Crystal & Symmetry & Case & Method & Remark & Result \\
\hline
amorphous InGaZnO$_4$ & - & Ga atom (bonded to 4 O; 2.26 Å from the defect) at interstitial H (charge -1; as a hydroxyl; nearest metals Ga at 2.3 Å, Ga at 2.4 Å, Zn at 2.4 Å, In at 2.6 Å and Zn at 2.7 Å) & LAK on r²SCAN geometries & such values missed their lab check; a learned potential made the glass; it may ionize in a larger cell; metals trap two of the electrons, and in HSE06 such forms are almost never as stable as charge +1; includes a lasting rearrangement of the glass & quadrupole coupling C_Q of ⁷¹Ga -10.4 MHz \\
β-Si3N4(0001) with 6.0 NH2 and 6.0 NH per nm² & - & loss peak (mostly the scissor of NH2 bonded to Si) in the infrared difference spectrum (after less before, reacting groups only, field normal to the surface, 20 cm-1 line width) of the step N-MoF5* + N2H4 → N-MoF4(NHNH2)* + HF (earlier: MoF6 binds at N-H and loses F as HF; one surface proton had also moved), 1.5 nm² cell & r²SCAN+rVV10 & such values missed their lab check in r2SCAN+rVV10; the product may have lower forms & harmonic wavenumber 1554 cm-1 \\
W adatom on a freestanding 2H-WTe$_2$ monolayer & - & - & r²SCAN+rVV10 & the same atoms are lower as another defect; not checked against measurements & binding energy of the free neutral atom to the sheet (positive if bound) 1.38 eV \\
tetragonal Hf$_{0.5}$Zr$_{0.5}$O$_2$ (P42/nmc) & - & in-plane lattice fixed to the polar phase's (001) plane at 0% biaxial strain, most stable orientation of this phase, one Hf$_{16}$Zr$_{16}$O$_{64}$ special quasirandom structure & r²SCAN+rVV10 & - & effective coordination number of Hf 6.4; mean bond length of Hf 2.133 Å; effective coordination number of Zr 6.5; mean bond length of Zr 2.147 Å; effective coordination number of O 3.2; mean bond length of O 2.140 Å \\
Pt$_2$CaGe$_2$ & P4/nmm, no. 129 & - & r²SCAN & - & lattice constant a 4.300 Å; lattice constant c 10.157 Å \\
otherwise H-terminated 1 ML Ge on Si(001)-(2×1) & - & reaction GeH2* → Ge* + H2(g) (elimination from an adsorbed fragment; the group's H leaves with one of its own H atoms) bridging neighbouring atoms of two dimers in one row (Ge and Ge), A = 2.36 nm² per surface cell & transition-state theory on ωB97M-V//r²SCAN+rVV10 with a CCSD(T) cluster correction & not checked against measurements; a lower path may exist & log10 of the rate constant of crossing the barrier in s⁻¹ (400 °C) 0.9; log10 of the rate constant of crossing the barrier in s⁻¹ (600 °C) 3.9; log10 of the rate constant of crossing the barrier in s⁻¹ (800 °C) 5.8; log10 of the rate constant of crossing the barrier in s⁻¹ (1000 °C) 7.1 \\
reaction Ru(cymene)(tmm)* → Ru(CH2C(CH)CH2)(cymene)* + H* on Ru(0001) & - & cymene: p-cymene, tmm: trimethylenemethane & harmonic transition-state theory on RPBE//rev-vdW-DF2 & the path may rise further; only an estimate, as no saddle converged; the reactant is unbound in this method, so this means little & log10 of the forward rate constant in s⁻¹ (200 °C) 13.0; log10 of the forward rate constant in s⁻¹ (300 °C) 13.1; log10 of the forward rate constant in s⁻¹ (400 °C) 13.1 \\
the reaction CH3CO* → CH3C* + O* on Pt(111) & - & - & RPBE//rev-vdW-DF2 & - & activation barrier from the adsorbed reactant 2.26 eV \\
gas-phase dissociative electron attachment e⁻ + YMeCl2 → YCl2⁻ + CH3 & - & - & r²SCAN-D4//ωB97X-D3(BJ) & not checked against measurements & thermochemical threshold energy at 0 K 1.53 eV \\
nickel monosilicide & Pnma, no. 62 & freestanding [010]-oriented nanowire, 0.6 nm in diameter,, 8-atom Ni$_4$Si$_4$ repeat unit & RPBE on rescaled r²SCAN geometries & not checked against measurements & excess energy over the bulk crystal (0 K) 0.877 eV/atom; excess energy per nominal surface area (0 K) 1.72 J/m² \\
the gas-phase dissociation Zr(NH2)2(NMe2)2 → Zr(NH2)(NMe2)2 + NH2 & - & - & ωB97M-V//ωB97X-D3(BJ) & not checked against measurements & bond dissociation energy at 0 K 4.28 eV \\
reaction in which Br$_2$ oxidizes the Si-Si bond of the silicon model cluster SiH$_2$(SiH$_3$)-SiH$_3$ in water & - & +3 explicit H2O, 1 M etchant, 1-step oxidation & ωB97M-V/C-PCM//B3LYP-D4 & this method missed its lab check; the change with temperature is unreliable; a lower path may exist & log10 of the Eyring rate per bond in s⁻¹ (80 °C, 1 mol/L of etchant) -1.5 \\
Ni3Sn-type Rh$_3$Mo & - & DFT-r2SCAN optimised crystal structure & r²SCAN+SOC & - & ballistic conductance per area (across the (0001) plane) 0.844 ×10¹⁵ S/m²; ballistic conductance per area (across the (10-10) plane) 0.741 ×10¹⁵ S/m²; ballistic conductance per area (across the (11-20) plane) 0.745 ×10¹⁵ S/m²; ballistic conductance per area (across the (10-11) plane) 0.868 ×10¹⁵ S/m² \\
bare RuAl(110) & - & surface Ru atom (bonded to H, 6 Al and 4 Ru, and to Si of the adsorbate; 0.1 Å above the adsorbate-free surface's top heavy atom; one of 2 alike) beside reacted SiH3(NEt2) (split into C4H11NSi (on Al and Ru) and 2 × H (on Ru)), coverage 1.00 per nm² & RPBE ΔSCF on r²SCAN+rVV10 geometries & its lab check passed, but had no case like this; its calibration, in a metal, may not carry over; other products may be lower & core-level Ru 3d5/2 binding energy (from the Fermi level, calibrated to one measured line) 278.98 eV \\
dihafnium silicide & I4/mcm, no. 140 & interstitial hafnium & r²SCAN + defect scattering theory & not checked against measurements; another form has nearly the same energy & residual resistivity in the dilute limit (averaged over directions) 48.7 μΩ cm per at.%; residual resistivity in the dilute limit (along a) 62.2 μΩ cm per at.%; residual resistivity in the dilute limit (along c) 21.8 μΩ cm per at.% \\
a-HfO$_2$ with an OH site density of 6.7 sites/nm² & - & reaction Hf(NEtMe)4 → HfC12H32N4(H)* (in which the surface's O-H bond parts, with what it took from the surface in brackets; Hf(NEtMe)4 = tetrakis(ethylmethylamido)hafnium) at a full inhibitor layer of aniline (bound by aniline + OH* → C6H6N* + H2O; 4.2 per nm²), less one molecule per cell,, supercell area 1.19 nm², p$_{gas}$ = 10 Pa & transition-state theory on rev-vdW-DF2//r²SCAN+rVV10 & not checked against measurements; crowded by its periodic images; one patch of a glass that a learned potential made; the product can fall back, so it assumes a further step that takes 1 s; with estimated vibrations & log10 of the net rate per site in s⁻¹, ignoring competing reactions (150 °C) -8.9; log10 of the net rate per site in s⁻¹, ignoring competing reactions (250 °C) -11.1; log10 of the net rate per site in s⁻¹, ignoring competing reactions (350 °C) -12.6 \\
ligand substitution in aqueous medium ([WO$_2$(OH)$_2$(H$_2$O)$_2$] + C$_4$H$_6$O$_5$ ⇄ [WO(C$_4$H$_4$O$_5$)(OH)$_2$] + 3 H$_2$O) & - & ligand, in any protonation state: L-malate & PBE0-D3(BJ)/SMD//B3LYP-D4 with no outer waters & not checked against measurements, and ωB97M-V/SMD's mean absolute error on binding constants is 8.1 log units & log10 of the equilibrium constant at 25 °C 7.0 \\
amorphous HfO2 on amorphous InGaZn4O7 & - & model's 2 O atoms bonded to two Hf and one In in the amorphous HfO2 in a stack & PBEsol on HSE06 geometries & atoms' shifts narrowly missed their lab check; one small model of the interface; includes this model's interface dipole & mean initial-state O 1s binding-energy shift (relative to the mean line inside the amorphous InGaZn4O7) -0.95 eV; lowest initial-state O 1s binding-energy shift (relative to the mean line inside the amorphous InGaZn4O7) -0.99 eV; highest initial-state O 1s binding-energy shift (relative to the mean line inside the amorphous InGaZn4O7) -0.90 eV \\
splitting of surface-bound Ta(NH)F$_4$ into surface-bound TaF$_4$ and NH on the nitrogen-terminated (10$\bar{1}$1) face of the epsilon phase of TaN & - & - & harmonic transition-state theory on optB88-vdW//rev-vdW-DF2 & the same calculation in rev-vdW-DF2 missed its lab check on barriers & log10 of the forward rate constant in s⁻¹ (200 °C) 8.3; log10 of the forward rate constant in s⁻¹ (300 °C) 9.1; log10 of the forward rate constant in s⁻¹ (400 °C) 9.8; log10 of the backward rate constant in s⁻¹ (300 °C, per site at unit coverages) 4.5 \\
gas-phase DI channel e⁻ + RhHCl2 → 2e⁻ + RhCl2⁺ + H & - & - & CCSD(T)//ωB97X-D3(BJ) & not checked against measurements; a ground state's spin is unsure & thermochemical threshold energy at 0 K 12.51 eV \\
gas-phase reaction Co(Me-amd)3 → Co(Me-amd)2 + Me-amd & - & Me-amd: N,N'-dimethylacetamidinato & a collision-limit estimate on r²SCAN-D4//PBE0-D3(BJ) & not checked against measurements; the functionals disagree widely; a ground state's spin is unsure & log10 of an upper bound on the high-pressure rate constant in s⁻¹ (200 °C) -2.4; log10 of an upper bound on the high-pressure rate constant in s⁻¹ (300 °C) 1.9; log10 of an upper bound on the high-pressure rate constant in s⁻¹ (400 °C) 4.9 \\
a-Al$_2$O$_3$ with an OH site density of 7.2 sites/nm² & - & reaction Mo(cht)(CO)3 → Mo(cht)(CO)2* + CO (Mo(cht)(CO)3 = tricarbonyl(cycloheptatriene)molybdenum) at a full inhibitor layer of (dimethylamino)trimethylsilane (bound by SiMe3(NMe2) + H* → SiC3H9* + C2H7N; 2.7 per nm²), A = 1.11 nm² per cell & rev-vdW-DF2//r²SCAN+rVV10 & not checked against measurements; a spectator ligand has slipped on or left its metal; one patch of a glass that a learned potential made; the slab has a lower form & transition-state energy (relative to the separated reactants) 1.82 eV; activation barrier (from the adsorbed state) 2.53 eV; shift of the transition-state energy by the inhibitor (inhibited less uninhibited surface, each at its best site) 1.39 eV; reaction energy (from the separated reactants to the adsorbed products) 1.44 eV; reaction energy (from the separated reactants to the separated products) 1.45 eV \\
Zn-Zr co-doped wurtzite GaN with 8.33% Zn and 8.33% Zr on the cation sites & - & (0001) epitaxial film, 0% biaxial strain, alloy modeled by one Ga$_{40}$Zn$_4$Zr$_4$N$_{48}$ SQS & r²SCAN+rVV10 & not checked against measurements & static permittivity perpendicular to c (at fixed strain) 10.41; static permittivity along c (at fixed strain) 12.95 \\
cubic indium sesquioxide & - & indium monovacancy paired with magnesium at the indium position, charge 0, spin 1, on the In site with 6 O at a mean 2.18 Å and the In site with 6 O at a mean 2.19 Å, about C1 symmetry, nucleus: Mg with 5 O at 2.00 to 2.16 Å, part of the defect, 2.84 Å from the atom with the most spin & PBEsol on HSE06 geometries & the isotropic part lacks core polarization & isotropic ²⁵Mg hyperfine coupling a 0.07 MHz; axial ²⁵Mg hyperfine coupling b (A∥ = a + 2b) -0.15 MHz \\
cleavage of fluorine from surface-bound CH$_3$F, with CH$_3$ and F both staying adsorbed, on tetragonal WSi$_2$(112) terminated by silicon & - & - & RPBE//rev-vdW-DF2 & not checked against measurements & reaction energy (each species adsorbed separately) -3.02 eV \\
α-quartz silicon(IV) oxide & P3$_2$21, no. 154 & iron at the silicon position, net spin moment: 4 μB for charge 0, 5 μB for charge -1, metastable defect configuration for charge -1 & r²SCAN & this method missed its lab check & transition level above valence band (0/-1) 2.11 eV; transition level below conduction band (0/-1) 4.50 eV \\
(100) surface of β-ZrF$_4$ & - & reaction Zr(CF3COO)3* + F* → Zr vacancy + ZrF(CF3COO)3(g) at a top Zr atom (originally bonded to 6 F), surface area of 1.54 nm² per cell & rev-vdW-DF2//r²SCAN+rVV10 & not checked against measurements & desorption energy of the etch product 3.51 eV \\
bare Cu(110) slab & - & tetrakis(dimethylamido)hafnium adsorbed on a full inhibitor layer of butanethiol (bound by BuSH → C4H9S* + ½ H2; 5.6 per nm²), A = 1.08 nm² per cell & transition-state theory on optB88-vdW//r²SCAN+rVV10 & not checked against measurements; with estimated vibrations & log10 of the rate constant of molecular desorption in s⁻¹ (150 °C) 11.1; log10 of the rate constant of molecular desorption in s⁻¹ (250 °C) 12.6 \\
gas-phase dissociative ionization e⁻ + GaBr3(PMe3) → GaBr2(PMe3)⁺ + Br + 2 e⁻ & - & - & PBE0-D3(BJ)//ωB97X-D3(BJ) & not checked against measurements & thermochemical threshold energy at 0 K 9.75 eV \\
*SiCl → *Cl + *Si on TiSi$_2$(111) (C54 phase, Si-terminated) & - & - & rev-vdW-DF2 & - & Si-Cl distance in the transition state (breaking bond) 2.59 Å; magnitude of the transition state's imaginary frequency (rigid slab) 132 cm-1; net Bader charge on the adsorbate in the transition state -0.48 e; zero-point correction to the forward barrier -0.03 eV \\
nickel monoaluminide & Pm$\bar{3}$m, no. 221 & iron impurity atoms dissolved, rich limits from the elemental reference phases or the onset of spontaneous vacancy formation, neglecting secondary compound phases & optB86b-vdW on r²SCAN geometries & the same calculation in r2SCAN missed its lab check & equilibrium activation energy of diffusion by Al vacancies, from its most stable site (Ni-rich) 3.00 eV; equilibrium activation energy of diffusion by Al vacancies, from its most stable site (Al-rich) 5.72 eV \\
diamond cubic elemental silicon & - & substitutional niobium dopant, q = -1, 2 unpaired spins & r²SCAN & - & displacement of Nb from the lattice site 0.00 Å \\